[DFT-r2SCAN] (33-61) twin boundary in WC-type WC: smallest distance between two C atoms = 2.40 angstrom, minimum C-W distance = 2.01 angstrom, smallest distance between two W atoms = 2.60 angstrom
[DFT-r2SCAN] C (carbon) [Fd3̄m, no. 227], under (001)[100] shear, all other stress components relaxed (remark: past the first instability in r2SCAN): shortest interatomic distance d(C–C) at the highest stress for pairs that were neighbours before straining = 1.43 angstrom, length of the longest original C–C bond at the stress maximum = 1.81 angstrom
[DFT-r2SCAN] Σ5 (210)[001] symmetric tilt grain boundary in rock-salt TaC: smallest distance between two C atoms = 3.05 angstrom, minimum C-Ta distance = 2.06 angstrom, smallest distance between two Ta atoms = 3.06 angstrom